Calculations on Ag₃ScF₆ (P6₃22, No. 182) with r²SCAN yield a nearest neighbours (Sc–F) of 2.02 Å and a nearest neighbours (Ag–F) of 2.34 Å.
Calculations on AgPdAuF₆ (P4₂nm, No. 102) with r²SCAN yield a nearest neighbours (Pd–F) of 1.96 Å, a nearest neighbours (Au–F) of 2.26 Å and a nearest neighbours (Ag–F) of 2.29 Å.
With r2SCAN+rVV10, we obtain for C24H20N6O2 (P-1) a nearest neighbours (H–O) of 1.00 Å, a nearest neighbours (C–H) of 1.08 Å, a nearest neighbours (C–N) of 1.33 Å, a nearest neighbours (C–O) of 1.36 Å and a nearest neighbours (C–C) of 1.38 Å.
With r²SCAN, we obtain for BaSbF7 (P21/c) a nearest neighbours (Sb–F) of 1.88 Å and a nearest neighbours (Ba–F) of 2.43 Å.
With r²SCAN, we obtain for PuRu₃C (Pm3̄m, No. 221) a nearest neighbours (Ru–C) of 2.07 Å and a nearest neighbours (Pu–Ru) of 2.93 Å.
With r²SCAN, we obtain for Mg₆PdSn (P4/mmm, No. 123) a nearest neighbours (Mg–Mg) of 2.93 Å, a nearest neighbours (Mg–Pd) of 2.93 Å and a nearest neighbours (Mg–Sn) of 3.06 Å.
Calculations on Cs₂CrNp₂Se₆ (C2/m, No. 12) with r2SCAN+rVV10 yield a nearest neighbours (Cr–Se) of 2.62 Å, a nearest neighbours (Np–Se) of 2.86 Å and a nearest neighbours (Cs–Se) of 3.55 Å.
With r²SCAN, we obtain for YZn₃Si (I4mm, No. 107) a nearest neighbours (Zn–Si) of 2.36 Å, a nearest neighbours (Zn–Zn) of 2.49 Å and a nearest neighbours (Y–Si) of 3.04 Å.
With r²SCAN, we obtain for ZrTi3Co2 (Cmcm) a nearest neighbours (Ti–Co) of 2.42 Å and a nearest neighbours (Zr–Co) of 2.82 Å.
Calculations on FeGa₂GeO₆ (C2/c, No. 15) with r2SCAN+U yield a nearest neighbours (Ga–O) of 1.81 Å, a nearest neighbours (Ge–O) of 1.85 Å and a nearest neighbours (Fe–O) of 2.07 Å.
With r2SCAN+U, we obtain for Ag₂NiCl₆ (Pnnm, No. 58) a nearest neighbours (Ni–Cl) of 2.34 Å and a nearest neighbours (Ag–Cl) of 2.44 Å.
With r²SCAN, we obtain for BaMg9Rh2 (I41/amd) a nearest neighbours (Mg–Rh) of 2.78 Å, a nearest neighbours (Mg–Mg) of 2.90 Å and a nearest neighbours (Ba–Mg) of 3.74 Å.
With r2SCAN+rVV10, we obtain for Tl₂AgPdCl₆ (I4/m, No. 87) a nearest neighbours (Pd–Cl) of 2.41 Å, a nearest neighbours (Ag–Cl) of 2.56 Å and a nearest neighbours (Tl–Cl) of 3.36 Å.
With r²SCAN, we obtain for Mg₂Co₁₂B₇ (Pm, No. 6) a nearest neighbours (Co–B) of 1.98 Å and a nearest neighbours (Mg–B) of 2.61 Å.
Calculations on PbSbO₂At (Cmcm, No. 63) with r²SCAN yield a nearest neighbours (Sb–O) of 2.12 Å, a nearest neighbours (Pb–O) of 2.56 Å and a nearest neighbours (Pb–At) of 3.46 Å.
With r²SCAN, we obtain for La₂CuPtO₆ (P2₁/m, No. 11) a nearest neighbours (Cu–O) of 1.93 Å, a nearest neighbours (Pt–O) of 2.03 Å and a nearest neighbours (La–O) of 2.37 Å.